{"compound": "bare amorphous InGaZnO4", "system": "surface Zn atom (bonded to 3 O, and to O of the adsorbate; 1.6 Å below the adsorbate-free surface's top heavy atom) beside intact adsorbed H2O, coverage 0.86 per nm²", "method": "r2SCAN ΔSCF on r2SCAN+rVV10 geometries", "remark": "its lab check passed, but had no case like this; one small patch, and a learned potential made the glass; at best metastable, as a reacted form is lower", "Zn 2p3/2 core-level shift with respect to the substrate line [eV]": 0.43, "Zn 2p3/2 CLS in the initial-state approximation, relative to the substrate peak [eV]": 0.12, "screening component of the substrate-referenced zinc 2p3/2 binding-energy shift [eV]": 0.31}
{"compound": "hydroxylated wurtzite ZnO(10-10), with 3.0 terminal OH, 3.0 bridging OH and 3.0 H2O per nm²", "system": "surface Zn atom (bonded to 4 O; 1.6 Å below the surface's top heavy atom; one of 8 alike)", "method": "r2SCAN ΔSCF on r2SCAN+rVV10 geometries", "Zn 2p3/2 core-level shift with respect to the substrate line [eV]": 0.33, "Zn 2p3/2 CLS in the initial-state approximation, relative to the substrate peak [eV]": 0.04, "screening component of the substrate-referenced zinc 2p3/2 binding-energy shift [eV]": 0.29}